Simulation summary

Ga3SbS4 (I4/mmm), Sn substituting for Sb, 1 in 4
functional: AM05
remark: doubtful: it includes the strain energy of another functional's geometry
ΔE$_{sub}$: -0.5 eV

Mo2STe3 (P3m1), Sb substituting for S, 1 in 4
functional: rev-vdW-DF2
ΔE$_{sub}$: 1.7 eV

rhombohedral magnesium metasilicate (MgSiO$_{3}$) (R32, no. 155), gallium dopant on a silicon site, 1/8 substitution
functional: PET-OMat-S (machine-learned potential)
ΔE$_{sub}$: 3.2 eV

trigonal lithium niobate, lead dopant on a lithium site, 1/8 substitution
functional: DFT (r2SCAN)
remark: doubtful: it includes the strain energy of another functional's geometry
ΔE$_{sub}$: 4.3 eV

monoclinic SnTi$_{5}$N$_{6}$ (C2/m, no. 12), lead dopant on a titanium site (site 1 of 3), 1/10 substitution
functional: r2SCAN+SOC
remark: doubtful: it includes the strain energy of another functional's geometry
ΔE$_{sub}$: 7.0 eV

CaHgGeSe3 (P-6), In substituting for Ge, 1 in 6
functional: LAK
remark: doubtful: it includes the strain energy of another functional's geometry
ΔE$_{sub}$: -0.5 eV

tetragonal YB$_{2}$C$_{2}$ (P4/mbm, no. 127), chlorine dopant on a boron site, 1/16 substitution
functional: PET-OMat-S (machine-learned potential)
ΔE$_{sub}$: 5.2 eV

cubic NiFeV$_{6}$ (Pm$\bar{3}$, no. 200), chromium dopant on an iron site, 1/4 substitution
functional: DFT (PBE)
ΔE$_{sub}$: 0.7 eV

ZrMoS4 (R3m), Hf substituting for Zr, 1 in 4
functional: PET-OMat-S (machine-learned potential)
remark: doubtful: it includes the strain energy of another functional's geometry
ΔE$_{sub}$: -0.1 eV

tetragonal cadmium thioaluminate (CdAl$_{2}$S$_{4}$) (I4$_{1}$/amd, no. 141), chlorine dopant on a sulfur site, 1/16 substitution
functional: DFT (PBEsol)
ΔE$_{sub}$: 1.0 eV

monoclinic In$_{3}$Sc$_{4}$N$_{7}$ (C2/m, no. 12), sulfur dopant on a nitrogen site (site 3 of 4), 1/14 substitution
functional: SevenNet-0 (machine-learned potential)
ΔE$_{sub}$: 0.9 eV

trigonal Nb$_{2}$HfCN$_{2}$ (P$\bar{3}$m1, no. 164), tantalum dopant on a hafnium site, 1/4 substitution
functional: DFT (PBEsol)
ΔE$_{sub}$: 1.8 eV

trigonal MoHf$_{2}$SiC$_{4}$ (P3m1, no. 156), titanium dopant on a hafnium site (site 1 of 2), 1/8 substitution
functional: DFT (r2SCAN)
remark: doubtful: it includes the strain energy of another functional's geometry
ΔE$_{sub}$: 0.2 eV

tetragonal Ti$_{2}$LaKO$_{6}$ (P4/mmm, no. 123), hafnium dopant on a lanthanum site, 1/4 substitution
functional: SevenNet-l3i5 (machine-learned potential)
remark: doubtful: the cell's symmetry or starting geometry may have kept it from a lower structure
ΔE$_{sub}$: 2.4 eV

rhombohedral ordered Sn$_{0.125}$Si$_{0.375}$Ge$_{0.5}$ (R3m, no. 160), indium dopant on a tin site, 1/4 substitution
functional: DFT (PBE)
remark: doubtful: it includes the strain energy of another functional's geometry
ΔE$_{sub}$: 0.1 eV

WMo3S7Te (P3m1), Sc substituting for Mo (site 3 of 3), 1 in 9
functional: vdW-DF-C09
remark: doubtful: it includes the strain energy of another functional's geometry
ΔE$_{sub}$: -0.4 eV